* Ba2AuCu (space group Pmc21), neutral Cu vacancy, 32-atom cell: BEEF-vdW DOS within ~0.4 eV of EF 0.713 states/eV per atom
* Al12Re (space group #204): LDA DOS within ~0.4 eV of EF 0.251 states/eV per atom
* PdTe4Ti (space group #164): LDA DOS within ~0.4 eV of EF 0.645 states/eV per atom
* Y2Au3Zn4Al (space group P-4m2): r2SCAN DOS within ~0.4 eV of EF 0.447 states/eV per atom
* Cu3Sr (space group #12), La dopant on a Sr site (20-fold site), substitution level 1/9: r²SCAN+D3(BJ) DOS within ~0.4 eV of EF 0.455 states/eV per atom
* BiCo2In2Sn (space group #8): r2SCAN DOS within ~0.4 eV of EF 0.734 states/eV per atom
* HfTaAg (space group P4/nmm), Mo substituting for Ta, 1 in 8: r2SCAN DOS within ~0.4 eV of EF 0.755 states/eV per atom
* Al2B2Mn3 (space group #65), neutral vacant Mn site (6-fold site), supercell of 35 atoms: r2SCAN (remark: doubtful) DOS within ~0.4 eV of EF 0.399 states/eV per atom, near-EF spin polarization -9.09 %, total spin magnetic moment of the cell 15.92 μB, largest on-site spin moment 3.045 μB